Simulation summary

InAl(BO3)2 (R32) / r2SCAN / rigidity modulus: 103 GPa / modulus of elasticity in tension: 264 GPa
V2CuSn (I4/mcm) / r2SCAN / formation energy from the elements: 0.00 eV atom⁻¹
Cu2Hg2O5 (I4_1/a) / r²SCAN+rVV10 / atomic volume: 12.9 Å³/atom
Ca3Zr2As3 (I4/mmm) / r2SCAN / formation energy from the elements: -1.16 eV atom⁻¹
CaAg2VO4 (P-1) / r²SCAN+U / formation energy from the elements: -1.91 eV atom⁻¹
PbAlF7 (P2/c) / r2SCAN / calculated bandgap: 2.68 eV
Mn3N (P-4m2) / r2SCAN / bulk modulus B0: 89 GPa
LaMn2 (P4/nmm) / r²SCAN+rVV10 / net magnetization: 0.20 μ_B/atom